DFT (r2SCAN) gives a hafnium-on-tungsten substitution (Hf_W) in Al5 W1 (space group C2/c) (sublattice concentration 1/6) an energy of substitution of -0.26 eV. hybrid DFT (HSE06) gives B2 Cr1 Mg2 Mn1 Y4 (space group I4/mmm) a compression modulus of 63 GPa. DFT-LDA predicts that I1 S4 Ti2 Y1 (space group P4/mmm) (remark: doubtful: it includes the strain energy of another functional's geometry) has a ΔHf of -1.50 eV per atom. DFT (r2SCAN) gives Au1 Ir2 Zn3 (space group Cmmm) a lattice parameter a of 4.219 Å, a b-axis length of 12.72 Å and a unit cell dimension c of 3.147 Å. HSEsol+SOC predicts that the (101) surface of Mg1 N2 Ta1 (space group I41/amd) (11.5 Å thick) has an electron work function of 2.94 eV. hybrid DFT (HSE06) predicts that the (11-20) surface of Bi1 Sc2 Se1 (space group R3m) (7.8 Å thick) (remark: doubtful: it includes the strain energy of another functional's geometry) has a surface formation energy of 0.76 J m-2. DFT (r2SCAN) gives a zinc-on-aluminum substitution (Zn_Al) (next to 6 Al, 2 Cu, 1 Mo and 3 W) in ordered W1.5Mo0.5CuAl5 (space group P4/mmm) (sublattice concentration 1/20) an energy of substitution of 0.68 eV. vdW-DF2 predicts that Cu substituting for Ge in ZnGeO3 (space group Pnma) (1 in 8) has a total magnetization of the cell of 1 Bohr magnetons and a largest on-site spin moment of 0.395 Bohr magnetons.